Task: estimate the r2SCAN result for a (1 0 0) slab of titanium niobium germanide Ti<sub>2</sub>NbGe<sub>2</sub> in P4/mbm, #127 (6.8 Å film).
Answer: mean density of states in a window of roughly ±0.2 eV centred on E<sub>F</sub> 0.901 states/eV per atom

Q: What does r2SCAN give for TaNiAl<sub>2</sub> intermetallic in P4/mmm, #123?
A: The lattice parameter along the a axis is 2.850 angstrom, the c-axis length is 6.937 angstrom, the volumetric mass density is 8.655 g/cm³, the average distance from each atom to its closest neighbor is 2.566 angstrom and the minimum interatomic distance is 2.471 angstrom.

Task: estimate the HSEsol result for a (10-10) slab of La<sub>3</sub>Rh<sub>2</sub>CuIn<sub>3</sub> intermetallic in P-62m, #189 (13.0 Å film) (remark: doubtful).
Answer: workfunction 2.68 eV

Q: What does r2SCAN give for a (1 1 0) slab of RuRhAl<sub>2</sub> intermetallic in Fm-3m, #225 (6.3 Å film) (remark: doubtful)?
A: The mean density of states in a window of roughly ±0.2 eV centred on E<sub>F</sub> is 0.558 states/eV per atom.